DFT results

Calculations on a neutral Cr vacancy (site 3 of 3) in Ti3Cr3CN5 (P3m1) (48-atom cell) with PBEsol (remark: not the ground state) yield an electronic density of states near the Fermi level (within about 0.4 eV) of 0.547 states/eV per atom, a near-EF spin polarization of 28.24 %, a total magnetic moment per cell of 15.51 Bohr magnetons and a max. atomic spin moment ms of 1.990 Bohr magnetons.
With rVV10, we obtain for monoclinic Pt₂S₂Se₄Ta (Cm) a formation enthalpy of -0.52 eV per atom.